DFT results

According to vdW-DF, Rb2TiClBr5 [I4mm] has an atomic volume of 35 Å³ per atom.
According to DFT-PBEsol, BaLaFeTaO6 [I-4] has an atomic volume of 13 Å³ per atom.
According to DFT (LDA), Bi2S2Se [R-3m] has an atomic volume of 26 Å³ per atom.
According to PET-OMat-S (machine-learned potential), AgCu2Sn4 [R-3m] has an atomic volume of 22 Å³ per atom.